DFT results

At the r²SCAN+rVV10 level, SrSn2S4 (Pnma) (remark: has imaginary modes; without LO-TO splitting) shows a highest-frequency Γ mode without LO–TO splitting of 366 cm-1.
According to r²SCAN+rVV10, C2H4Ba2F2O6S2 (P21/c) (remark: without LO-TO splitting) has a highest-frequency Γ mode without LO–TO splitting of 3140 cm-1.
At the r2SCAN meta-GGA level, Cu3B7O13I (F-43c) (remark: has imaginary modes; without LO-TO splitting) shows a highest-frequency Γ mode without LO–TO splitting of 1228 cm-1.
According to r²SCAN+U, Rb2CoF4 (I4/mmm, no. 139) (remark: without LO-TO splitting) has a highest-frequency Γ mode without LO–TO splitting of 396 cm-1.
According to r2SCAN meta-GGA, Ag2MnS3 (Cc, no. 9) (remark: without LO-TO splitting) has a highest-frequency Γ mode without LO–TO splitting of 372 cm-1.
At the r2SCAN meta-GGA level, Ca2InSbO6 (P2_1/c, no. 14) (remark: without LO-TO splitting) shows a highest-frequency Γ mode without LO–TO splitting of 720 cm-1.
At the r2SCAN meta-GGA level, Au(AsF6)F (Imma, no. 74) (remark: has imaginary modes; without LO-TO splitting) shows a highest-frequency Γ mode without LO–TO splitting of 736 cm-1.
At the r²SCAN+U level, InGeWO6 (P42nm) (remark: without LO-TO splitting) shows a highest-frequency Γ mode without LO–TO splitting of 833 cm-1.
At the r²SCAN+rVV10 level, KSn2Cl5 (I4/mcm, no. 140) (remark: without LO-TO splitting) shows a highest-frequency Γ mode without LO–TO splitting of 254 cm-1.
According to r²SCAN+rVV10, BaTeS3 (Pna21) (remark: without LO-TO splitting) has a highest-frequency Γ mode without LO–TO splitting of 371 cm-1.
At the r2SCAN meta-GGA level, Cs3BiV2O8 (P-3m1) (remark: has imaginary modes; without LO-TO splitting) shows a highest-frequency Γ mode without LO–TO splitting of 936 cm-1.
According to r2SCAN meta-GGA, Y2O2Te (Fddd, no. 70) (remark: without LO-TO splitting) has a highest-frequency Γ mode without LO–TO splitting of 524 cm-1.
At the r2SCAN meta-GGA level, TiSiO4 (F-43m) (remark: has imaginary modes; without LO-TO splitting) shows a highest-frequency Γ mode without LO–TO splitting of 1094 cm-1.
According to r2SCAN meta-GGA, BiMgO(PO4) (P21/c) (remark: without LO-TO splitting) has a highest-frequency Γ mode without LO–TO splitting of 1122 cm-1.
At the r²SCAN+U level, ZnScMo3O8 (Cc, no. 9) (remark: without LO-TO splitting) shows a highest-frequency Γ mode without LO–TO splitting of 737 cm-1.
At the r2SCAN meta-GGA level, ZnSO4 (Pnma) (remark: has imaginary modes; without LO-TO splitting) shows a highest-frequency Γ mode without LO–TO splitting of 1213 cm-1.
At the r²SCAN+rVV10 level, TeSO5 (P-1) (remark: without LO-TO splitting) shows a highest-frequency Γ mode without LO–TO splitting of 1311 cm-1.
According to r2SCAN meta-GGA, Na3Eu(CO3)3 (Ama2, no. 40) (remark: without LO-TO splitting) has a highest-frequency Γ mode without LO–TO splitting of 1553 cm-1.
At the r2SCAN meta-GGA level, Sn(SO3)2 (P2_1/c, no. 14) (remark: without LO-TO splitting) shows a highest-frequency Γ mode without LO–TO splitting of 1042 cm-1.
According to r²SCAN+rVV10, CsGeI3 (R3m) (remark: without LO-TO splitting) has a highest-frequency Γ mode without LO–TO splitting of 134 cm-1.
At the r²SCAN+rVV10 level, Sr2ScAlSe5 (Cmc2_1, no. 36) (remark: without LO-TO splitting) shows a highest-frequency Γ mode without LO–TO splitting of 429 cm-1.
At the r2SCAN meta-GGA level, Ni2VGa (Fm-3m) (remark: without LO-TO splitting) shows a highest-frequency Γ mode without LO–TO splitting of 227 cm-1.
According to r2SCAN meta-GGA, ordered Hf0.875Zr0.125O2 (P-1, no. 2) (remark: without LO-TO splitting) has a highest-frequency Γ mode without LO–TO splitting of 783 cm-1.
At the r2SCAN meta-GGA level, ScAu2Al (Fm-3m) (remark: without LO-TO splitting) shows a highest-frequency Γ mode without LO–TO splitting of 236 cm-1.